When the initial uptake of tetrakis(dimethylamido)hafnium with no inhibitor on bare β-Mo2N(001) versus amorphous HfO2 with 6.7 OH per nm² (precursor partial pressure 10 Pa) is calculated with transition-state theory on rev-vdW-DF2//r²SCAN+rVV10 (no better than guessing on published processes) (remark: this method missed its lab check on sticking probabilities; first steps on ideal surfaces, not a film's selectivity; one patch of a glass that a learned potential made; the slab has a lower form; this approach missed its lab check on selectivity; uptake on Mo2N(001) may be too high), the base-10 logarithm of the Mo2N(001)-to-HfO2 uptake rate ratio at 150 °C is 0.0, the base-10 logarithm of the Mo2N(001)-to-HfO2 uptake rate ratio at 250 °C is 0.0 and the base-10 logarithm of the Mo2N(001)-to-HfO2 uptake rate ratio at 350 °C is 0.2.